Simulation summary

Task: estimate the optB88-vdW result for the neutral point defect v_Ge (site 3 of 4) in Si₃Ge₅ (Pmm2) (+0.75% equibiaxial strain in (100) ∥ cubic {110}, supercell size: 32 atoms, μ at the Ge-rich limit) (remark: doubtful: it includes the strain energy of another functional's geometry).
Answer: energy of formation 2.53 eV

Task: estimate the DFT (PBEsol) result for the neutral point defect As_Sb in In₂AlAs₂Sb (P3m1) (24-atom simulation cell, with respect to the elemental phases).
Answer: energy of formation -0.53 eV

Q: What does rev-vdW-DF2 give for a neutral Se vacancy in 2H-WSe2 (P63/mmc) (24-atom cell, Se-rich)?
A: The energy of formation is 3.09 eV.

Q: What does WC give for a neutral H interstitial in ReSTe (I-4m2) (24-atom cell, from the pure elements) (remark: doubtful: it includes the strain energy of another functional's geometry)?
A: The energy of formation is 1.21 eV.

Q: What does DFT (PBE) give for a neutral Si vacancy (site 2 of 5) in W2MoGeSi5 (I4mm) (36-atom cell, from the pure elements) (remark: doubtful: it includes the strain energy of another functional's geometry)?
A: The energy of formation is 1.56 eV.

Task: estimate the PBE+D3(BJ) result for the neutral point defect Cdᵢ in wurtzite CdS (P6₃mc) (36-site supercell, μ_S at the S-rich limit) (remark: doubtful: it includes the strain energy of another functional's geometry).
Answer: energy of formation 3.78 eV

Task: estimate the DFT (PBEsol) result for the neutral point defect In_Ga in InGaS₂ (Pmn2₁) (32-atom simulation cell, with respect to the elemental phases).
Answer: energy of formation 0.17 eV

Q: What does SevenNet-l3i5 (machine-learned potential) give for a neutral Si vacancy (site 2 of 3) in PbSiC2 (P3m1) (36-atom cell, from the pure elements)?
A: The energy of formation is 6.28 eV.

Task: estimate the PET-MAD-S 1.6 (machine-learned potential) result for the neutral point defect Fᵢ in InAl₅As₆ (P-3m1) (36-atom simulation cell, with respect to the elemental phases).
Answer: energy of formation -2.80 eV

Q: What does DFT (PBE) give for the neutral point defect Mo_W in WMoSi₂ (P-6m2) (36-atom simulation cell, with respect to the elemental phases)?
A: The energy of formation is -0.43 eV.

Task: estimate the PET-MAD-S 1.6 (machine-learned potential) result for the neutral point defect Al_Pd (next to 6 Al, 2 Pd and 4 Sc) in Sc₂Pd₃Al₃ (P-4m2) (32-atom simulation cell, with respect to the elemental phases).
Answer: energy of formation 0.39 eV

Q: What does DFT (PBE) give for the neutral point defect v_Al in GaAlAsSb (Pmm2) (32-atom simulation cell, with respect to the elemental phases)?
A: The energy of formation is 2.57 eV.